- GaSb (space group F-43m), under equibiaxial tensile strain in the (100) plane, relaxed along the normal: r2SCAN meta-GGA (remark: not checked against measurements) first-peak true stress of the perfect crystal in biaxial tension 7.25 GPa, engineering strain at the ideal biaxial strength 16 %, theoretical strength as a fraction of the biaxial elastic modulus 0.080